Calculated properties

Formula  System  Theory  Remark  Shift of the onset of the O K-edge absorption (relative to the same atom without the defect) [eV]  Shift of the centroid of the O K-edge absorption (relative to the same atom without the defect) [eV]
amorphous oxide of In and Zn in the atomic ratio 5:1  O atom (of a hydroxyl; neighbours In at 2.15 Å (which has 5 O), In at 2.23 Å (5 O), In at 2.44 Å (6 O); H at 0.983 Å; 0.98 Å from the defect) at interstitial H (charge +1; as a hydroxyl; nearest metals In at 2.6 Å, In at 2.8 Å, In at 2.9 Å, In at 2.9 Å and In at 3.1 Å)  r2SCAN with a full core hole  such values missed their lab check; a learned potential made the glass  2.23  0.90
amorphous oxide of Ga and Zn in the atomic ratio 5:1  O atom (neighbours Ga at 1.86 Å (which has 4 O), Ga at 1.86 Å (4 O), Ga at 1.97 Å (4 O); 2.4 Å from the defect) at an O vacancy (charge 0; the missing O was bonded to 3 Ga; nearest metals Ga at 1.4 Å, Ga at 1.6 Å, Ga at 2.0 Å, Ga at 2.8 Å and Zn at 3.1 Å)  r2SCAN with half a core hole  such values missed their lab check; a learned potential made the glass  -0.48  -0.26
amorphous Ga-Zn oxide (Ga:Zn = 1:1)  O atom (neighbours Ga at 1.85 Å (which has 4 O), Ga at 1.91 Å (4 O), Zn at 2.11 Å (4 O); 1.55 Å from the defect) at an O vacancy (charge +2; the missing O was bonded to 2 Ga and 2 Zn; nearest metals Ga at 1.8 Å, Ga at 2.0 Å, Zn at 2.1 Å, Zn at 2.6 Å and Zn at 3.4 Å)  r2SCAN with half a core hole  such values missed their lab check; a learned potential made the glass  0.23  -0.33
amorphous oxide of In and Zn in the atomic ratio 1:2  O atom (of a hydroxyl; neighbours Zn at 2.05 Å (which has 4 O), Zn at 2.23 Å (4 O), In at 2.29 Å (6 O), Zn at 2.44 Å (5 O); H at 0.972 Å; 0.97 Å from the defect) at interstitial H (charge +1; as a hydroxyl; nearest metals Zn at 2.4 Å, Zn at 2.6 Å, Zn at 2.6 Å, In at 2.7 Å and Zn at 2.8 Å)  r2SCAN with half a core hole  such values missed their lab check; a learned potential made the glass  2.41  1.28